- (1̄11) surface of β-ZrF₄, top Zr atom (originally bonded to 6 F) carrying 1 PMe3, 1.80 nm² cell: r²SCAN+rVV10 (remark: a state may be metastable) Bader charge of the Zr atom 2.79 e, overall QTAIM (Bader) charge of the ligands 0.26 e, outward relaxation of the Zr atom 0.13 Å, minimum bond length of the Zr atom to the surface 2.06 Å, number of unbroken bonds between the Zr atom and the surface 5
- fluorinated monoclinic ZrO2(-111), with 18.0 F per nm², top Zr atom (originally bonded to already come out onto the surface, 6.4 Å from its site, and has 6 F) carrying 2 py (py = pyridine), in a rebuilt form of the surface, 1.33 nm² cell: r²SCAN+rVV10 (remark: crowded by its periodic images; includes a rearrangement of the surface; the surface has many rebuilt forms, and lower ones may exist; the surface is metastable, as it has a lower form) Bader charge of the Zr atom 2.79 e, overall QTAIM (Bader) charge of the ligands 0.32 e, outward relaxation of the Zr atom -0.08 Å, minimum bond length of the Zr atom to the surface 2.17 Å, number of unbroken bonds between the Zr atom and the surface 3